Simulation summary

Within GGA-PBEsol, Cd2YSnN in P4/mmm is found to have a minimum optical phonon frequency ω_min at the Γ point (imaginary modes negative) of -33.16 cm-1.

MgMnNi2C in P4/mmm was studied in PET-OMat-S (machine-learned potential) (remark: not the ground state), where its minimum optical phonon frequency ω_min at the Γ point (imaginary modes negative) equals 134.0 cm-1.

AgAlSiS4 in I-4 (-0.5% biaxial strain in the (001) plane) was studied in N12, where its minimum optical phonon frequency ω_min at the Γ point (imaginary modes negative) equals 65.07 cm-1, its ⟨ε_∞⟩ equals 5.022, its mean long-wavelength refractive index equals 2.241 and its double refraction (n_e − n_o) equals -0.002.

Rh2CuAl4 in P4/mmm was studied in PET-MAD-S 1.6 (machine-learned potential), where its minimum optical phonon frequency ω_min at the Γ point (imaginary modes negative) equals 115.2 cm-1.

Within MACE-MPA-0 (machine-learned potential), WTi2TaC4 in R3m is found to have a minimum optical phonon frequency ω_min at the Γ point (imaginary modes negative) of 63.22 cm-1.

Within PET-OMat-S (machine-learned potential), LaYAl2 in P4/mmm is found to have a minimum optical phonon frequency ω_min at the Γ point (imaginary modes negative) of 92.67 cm-1.

RbLiZnF6 in P312 (+1.5% uniaxial strain along [0001], other dimensions held) was studied in r²SCAN, where its minimum optical phonon frequency ω_min at the Γ point (imaginary modes negative) equals 65.25 cm-1.

Mg3GeN in Pm-3m was studied in r²SCAN, where its minimum optical phonon frequency ω_min at the Γ point (imaginary modes negative) equals 166.2 cm-1.

LiScAlBiO6 in R3 (+1.5% uniaxial strain along [1-100]) was studied in GGA-PBEsol, where its minimum optical phonon frequency ω_min at the Γ point (imaginary modes negative) equals 166.7 cm-1, its ⟨ε_∞⟩ equals 5.302 and its mean long-wavelength refractive index equals 2.303.

Within GFN1-xTB (tight binding), Zr3SSe5 in P3m1 (+2% biaxial strain in the (0001) plane) (remark: doubtful: it relaxed to a cell whose proportions differ from the given one's by over 8%) is found to have a minimum optical phonon frequency ω_min at the Γ point (imaginary modes negative) of 19.47 cm-1.

Within GGA-PBEsol, SrZnC2O6 in R-3 is found to have a minimum optical phonon frequency ω_min at the Γ point (imaginary modes negative) of 79.66 cm-1, a ⟨ε_∞⟩ of 3.045, a mean long-wavelength refractive index of 1.745 and a double refraction (n_e − n_o) of -0.217.

Within DFT-LDA, AuScS2 in R-3m is found to have a minimum optical phonon frequency ω_min at the Γ point (imaginary modes negative) of 70.64 cm-1.

Within GGA-PBEsol, Ti3Ir2ZnGa2Al in Amm2 is found to have a minimum optical phonon frequency ω_min at the Γ point (imaginary modes negative) of 74.70 cm-1, an electron-phonon coupling strength λ of 0.574 and an electron mean free path (EMFP) at room temperature of 2.681 nm.

AgScGeS4 in I-4 was studied in DFT-LDA (remark: doubtful: it relaxed to a cell whose proportions differ from the given one's by over 8%), where its minimum optical phonon frequency ω_min at the Γ point (imaginary modes negative) equals 40.06 cm-1.

Within GGA-PBEsol, SrHfO3 in R-3c is found to have a minimum optical phonon frequency ω_min at the Γ point (imaginary modes negative) of -41.50 cm-1.

Na3TeF in Pm-3m (+3.6% uniaxial strain along [111]) was studied in r²SCAN, where its minimum optical phonon frequency ω_min at the Γ point (imaginary modes negative) equals 93.96 cm-1, its ⟨ε_∞⟩ equals 3.700, its mean long-wavelength refractive index equals 1.923 and its double refraction (n_e − n_o) equals 0.027.

Within HSE, MgCd2Zn2S5 in Imm2 (+0.5% biaxial strain in the (001) plane) is found to have a minimum optical phonon frequency ω_min at the Γ point (imaginary modes negative) of 47.60 cm-1.

Within vdW-DF3-opt2, NaF in I4/mmm is found to have a minimum optical phonon frequency ω_min at the Γ point (imaginary modes negative) of 99.07 cm-1.

Within HSE, TaAg2In in P4mm is found to have a minimum optical phonon frequency ω_min at the Γ point (imaginary modes negative) of 71.82 cm-1.

Within GGA-PBEsol, BaSr2Ga3Sn3H3 in R3 is found to have a minimum optical phonon frequency ω_min at the Γ point (imaginary modes negative) of 72.47 cm-1.

Within HSE, CaAuAg3 in I4mm is found to have a minimum optical phonon frequency ω_min at the Γ point (imaginary modes negative) of 68.52 cm-1.

RhSi2 in Fm-3m was studied in HISS, where its minimum optical phonon frequency ω_min at the Γ point (imaginary modes negative) equals 295.2 cm-1.

Within r²SCAN, KTaO3 in Pm-3m (-1.5% biaxial strain in the (110) plane) is found to have a minimum optical phonon frequency ω_min at the Γ point (imaginary modes negative) of 34.95 cm-1.

Within GGA-PBEsol, CaOF in C2/m is found to have a minimum optical phonon frequency ω_min at the Γ point (imaginary modes negative) of 144.7 cm-1, a ⟨ε_∞⟩ of 2.745, an isotropic average of the lattice thermal conductivity tensor at room temperature of 8.488 W m⁻¹ K⁻¹, an average κ_L at room temperature (isotopically pure) of 8.539 W m⁻¹ K⁻¹ and a mean long-wavelength refractive index of 1.657.

Within HSE, InGaS2 in P21/m (+0.8% biaxial strain in the (010) plane) is found to have a minimum optical phonon frequency ω_min at the Γ point (imaginary modes negative) of 36.72 cm-1.

Within r²SCAN+rVV10, TiSTe in C2/m is found to have a minimum optical phonon frequency ω_min at the Γ point (imaginary modes negative) of 81.66 cm-1.

Within GGA-PBEsol, TiMo2Cu in F-43m is found to have a minimum optical phonon frequency ω_min at the Γ point (imaginary modes negative) of 167.5 cm-1.

Within GGA-PBEsol, MgNiTh2N4 in Pmm2 (+4.5% shear strain between [001] and [100]) is found to have a minimum optical phonon frequency ω_min at the Γ point (imaginary modes negative) of 67.39 cm-1.

Within r²SCAN, Rh2ZnIn in P4/mmm (-2% biaxial strain in the (110) plane) is found to have a minimum optical phonon frequency ω_min at the Γ point (imaginary modes negative) of 126.3 cm-1.

Within GGA-PBEsol, CoIn2 in I4/mcm is found to have a minimum optical phonon frequency ω_min at the Γ point (imaginary modes negative) of 43.50 cm-1.

Y2ZnAl6 in C2/m was studied in PET-MAD-S 1.6 (machine-learned potential), where its minimum optical phonon frequency ω_min at the Γ point (imaginary modes negative) equals 95.18 cm-1.

Fr2CaTe2 in Ibam was studied in PET-MAD-S 1.6 (machine-learned potential), where its minimum optical phonon frequency ω_min at the Γ point (imaginary modes negative) equals 24.32 cm-1.